Calculated properties

When the C-Mg pair (C(Al)–Mg(Al)) in corundum (aluminum(III) oxide) (charge -1, C1 symmetry, local vibrational mode: the 2nd highest of 2) is calculated with PBEsol at r2SCAN's lattice (remark: its lab check passed, but had no case like this), the harmonic wavenumber is 1042 cm-1. When the Lu-Si pair (Lu(Hf)–Si(Hf)) in monoclinic hafnium(IV) oxide (charge 0, spin 1/2, about C1 symmetry, nucleus: Hf with 7 O at 2.05 to 2.23 Å, 2.16 Å from the atom with the most spin) is calculated with HSE06 hybrid DFT (remark: a lower, rearranged state exists), the net spin on the atom (in its Voronoi cell) is -0.005 electrons and the net d spin on the atom (in its PAW sphere) is -0.004 electrons. We ran HSE06 hybrid DFT on the Ga-Cr pair (Ga(Si)–Cr(i)) in elemental silicon (charge 0, spin 5/2, about C3v symmetry, nucleus: Si with 3 Si at 2.34 to 2.39 Å, 1 Ga at 2.47 Å and 1 Cr at 2.74 Å, 2.74 Å from the atom with the most spin, mean of 3 alike) (remark: the isotropic part lacks core polarization) and found that its principal ²⁹Si hyperfine value (smallest in size) is -2.01 MHz, its principal ²⁹Si hyperfine value (middle in size) is 2.31 MHz and its principal ²⁹Si hyperfine value (largest in size) is 2.84 MHz. When N diffusion along the coincidence interface of Ru(0001) with β-Si3N4(0001) (domain-matched at 25:3 surface unit cells, 30° twist, Si3N4 carrying strains of 2.6% and 2.6%) is calculated with r2SCAN meta-GGA (remark: this method missed its lab check; an idealized interface), the energy of the substitutional N above the most stable state of N there is 1.44 eV and the energy of the interstitial N above the most stable state of N there is 0.00 eV. We ran HSE06 on r2SCAN geometries on a Ga atom (bonded to 5 O; to 4 O without the defect; 2.49 Å from the defect) at interstitial H (charge -1; as a hydroxyl; nearest metals Ga at 2.5 Å, Zn at 2.6 Å, Ga at 2.7 Å, Zn at 2.7 Å and Zn at 2.9 Å) in amorphous gallium zinc oxide with an atomic Ga:Zn ratio of 2:1 (remark: such values missed their lab check; a learned potential made the glass; metals trap two of the electrons; includes a lasting rearrangement of the glass) and found that its quadrupole coupling C_Q of ⁷¹Ga is -17.5 MHz. When a surface Zr atom (bonded to 6 O, and to Cl of the adsorbate; 1.1 Å below the adsorbate-free surface's top heavy atom) beside the adsorbed product of the step O-H* + AlCl3 → O-AlCl2* + HCl on surface-hydroxylated m-ZrO2(001) (7.5 OH_br/nm²) (θ = 0.93 nm⁻²) is calculated with PBEsol ΔSCF on r2SCAN+rVV10 geometries (remark: its lab check passed, but had no case like this; the product may have lower forms; less sure for a transition metal in a compound), the core-level Zr 3d5/2 binding-energy shift (relative to the substrate's own line) is 0.00 eV. When the band of the symmetric Hf-Cl stretch of Cl bonded to Hf (one mode per cell) at the reacting site after the step O-H* + HfCl4 → O-HfCl3* + HCl on Si0.5Ge0.5(100), with OH on each dimer's Si and H on its Ge, on alternate sides of the row (1.2 nm² cell) is calculated with rev-vdW-DF2 (remark: not checked against measurements; one random arrangement of the alloy; the product may have lower forms), the infrared intensity (per cell, field normal to the surface) is 2.7 km/mol. When the reaction N2H4 → NH2* + NH2* (dissociative adsorption) on clean copper (111) surface (periodic surface cell, 0.88 nm²) is calculated with transition-state theory on r2SCAN+rVV10 (remark: this method missed its lab check on barriers), the log10 of the rate constant of crossing the barrier in s⁻¹ (from the adsorbed state, 400 °C) is 7.9. When the step from cyclo[CH(O)CHCH2CH2CHCH]* and O* (initial state) to cyclo[CH(O)CHCHCH2CHCH]* and OH* (final state) on the Ir(100) facet is calculated with r2SCAN+rVV10//rev-vdW-DF2 (remark: not checked against measurements), the reaction energy (each species adsorbed separately) is -0.70 eV. When a Hf atom (bonded to 4 Cl, and to 2 O of the surface) of intact adsorbed HfCl4 on hydroxyl-covered hexagonal La2O3(0001) bearing 10.0 OH groups per square nanometer (θ = 0.83 nm⁻²) is calculated with r2SCAN on r2SCAN+rVV10 geometries (remark: one of several forms of this termination; the surface is metastable, as it has a lower form; a bond of the surface opens; a little less sure, as it converged slowly), the Bader charge of Hf (with the core hole, counting its charge) is 2.51 e and the adsorbate's gain of Bader electrons with the core hole (which overstates the charge transfer) is 0.43. When the O-O pair (O(i)–O(i)) in monoclinic indium gallium zinc oxide in P2/m (cation-ordered cell, M = 0 μB at charge +2, M = 1 μB at charge +1, metastable structure in charge state +2) is calculated with HSE06 hybrid DFT (remark: one charge is never the lowest (negative U); the pair isn't bound at some charges), the mass-weighted displacement ΔQ between the charge states (+2/+1) is 7.32 amu^½ Å and the largest displacement of an atom between the charge states (+2/+1) is 0.89 Å. When the reaction SiHCl3* → SiCl3* + H* on Si-terminated IrSi(011) (axes b < a < c) precovered with 5.1 F per nm² (1.57 nm² cell) is calculated with r2SCAN+rVV10//rev-vdW-DF2 (remark: the same calculation in rev-vdW-DF2 missed its lab check on clean surfaces' barriers; any barrier to entering the layer is left out), the energy of the transition state relative to the gas-phase reactant is -0.24 eV.